When Sb-doped wurtzite GaN with Sb on 25% of cation sites (zero pressure, one Ga36Sb12N48 SQS) is calculated with DFT (PBEsol) (remark: not checked against measurements; the gap is narrow, which makes responses unsure), the piezoelectrically stiffened longitudinal sound velocity along the c axis is 6.41 km s⁻¹.
When O-doped wurtzite Ga0.75Sc0.25N with O on 12.5% of anion sites and charge-compensating vacancies on 4.17% of cation sites (zero pressure, one Ga34Sc12N42O6 SQS) is calculated with r2SCAN meta-GGA (remark: not checked against measurements), the piezoelectrically stiffened longitudinal sound velocity along the c axis is 7.11 km s⁻¹.
When In-doped wurtzite AlN with In on 16.7% of cation sites ((0001) film, biaxial strain ε = 0%, one quasi-random cation arrangement in an Al40In8N48 cell) is calculated with DFT-LDA (remark: not checked against measurements), the piezoelectrically stiffened longitudinal sound velocity along the c axis is 9.46 km s⁻¹.
When wurtzite GaN with Dy on 16.7% of the cation sites (stress-free, one quasi-random Ga40Dy8N48 cell) is calculated with DFT (PBEsol) (remark: not checked against measurements), the piezoelectrically stiffened longitudinal sound velocity along the c axis is 6.52 km s⁻¹.
We ran r2SCAN meta-GGA on Ca/Ti co-substituted wurtzite AlN with cation-site fractions of 16.7% Ca and 16.7% Ti ((0001) film, biaxial strain ε = +2%, one quasi-random cation arrangement in an Al32Ca8Ti8N48 cell) (remark: not checked against measurements) and found that its piezoelectrically stiffened longitudinal sound velocity along the c axis is 8.52 km s⁻¹.
When Li/Hf co-substituted wurtzite GaN with cation-site fractions of 2.08% Li and 4.17% Hf (zero pressure, one Ga45Hf2LiN48 SQS) is calculated with r2SCAN meta-GGA (remark: not checked against measurements), the piezoelectrically stiffened longitudinal sound velocity along the c axis is 7.67 km s⁻¹.
When Sc-doped wurtzite AlN with Sc on 25% of cation sites (zero pressure, one Al36Sc12N48 SQS) is calculated with r2SCAN meta-GGA, the piezoelectrically stiffened longitudinal sound velocity along the c axis is 9.38 km s⁻¹.
When wurtzite AlN with B on 25% of the cation sites, with the dopants filling adjacent basal planes in turn (stress-free, Al36B12N48 cell) is calculated with HSE06 hybrid DFT, the piezoelectrically stiffened longitudinal sound velocity along the c axis is 11.83 km s⁻¹.
We ran r²SCAN+rVV10 on Mg/Ta co-substituted wurtzite GaN with cation-site fractions of 16.7% Mg and 8.33% Ta (zero pressure, one Ga36Mg8Ta4N48 SQS) (remark: not checked against measurements) and found that its piezoelectrically stiffened longitudinal sound velocity along the c axis is 7.32 km s⁻¹.
We ran r²SCAN+rVV10 on B-doped wurtzite AlN with B on 8.33% of cation sites ((0001) film, biaxial strain ε = -3%, one quasi-random cation arrangement in an Al44B4N48 cell) (remark: not checked against measurements) and found that its piezoelectrically stiffened longitudinal sound velocity along the c axis is 11.77 km s⁻¹.
We ran r2SCAN meta-GGA on Ca/Hf co-substituted wurtzite GaN with cation-site fractions of 12.5% Ca and 12.5% Hf (zero pressure, one Ga36Ca6Hf6N48 SQS) (remark: not checked against measurements) and found that its piezoelectrically stiffened longitudinal sound velocity along the c axis is 6.52 km s⁻¹.
We ran DFT-LDA on Li/Sc co-substituted wurtzite ZnO with cation-site fractions of 16.7% Li and 16.7% Sc (zero pressure, one Zn32Li8Sc8O48 SQS) (remark: not checked against measurements) and found that its piezoelectrically stiffened longitudinal sound velocity along the c axis is 5.98 km s⁻¹.